[r²SCAN+rVV10] spinel Y₂ZnSe₄: mass density = 4.99 g/cm3, ΔE vs. competing phases = 47 meV per atom, cohesive energy (E_coh) = 4.77 eV atom⁻¹
[the study of a defect in HSE06 (with r²SCAN's lattice and size correction)] zincblende GaAs, Cr_{Ga}: E_C − E_D (HSE06) = 1.28 eV, HSE06 defect acceptor level above the VBM = 0.73 eV, HSE06 trap depth of the deepest defect level, relative to the nearest band edge = 0.62 eV
[DD-r²SCANH with spin-orbit coupling] Ba2SiSe4 (P21/m): calculated bandgap = 3.83 eV
[r2SCAN meta-GGA] (11̄0)-oriented CuGa₈(BF₄)₇F₄ surface (P1) (remark: perhaps lowered by a distortion): E_surf = 0.12 J m-2
[r²SCANh] CrSn7O16 (R-3): enthalpy of formation = -1.75 eV atom⁻¹
[r2SCAN meta-GGA] La2IrCu3 (Pmmn), slab: large: r²SCAN ΔE_ads(F) = -2.336 eV
[r²SCAN+rVV10] Ta₃MoS₈ (R3m) (remark: the magnetic order is undecided): magnetic moment per atom = 0.00 μB per atom
[r²SCAN+rVV10] (011̄8)-oriented BiScTe₃ surface (R3m): E_surf = 0.47 J m-2